DFT results

r2SCAN+U gives huntite-type neodymium ferroborate a shear modulus μ of 56 GPa and an elastic modulus (E) of 152 GPa. HSE06 hybrid DFT predicts that AgGd2KS4 [Cmcm] has a computed E_gap of 2.24 eV.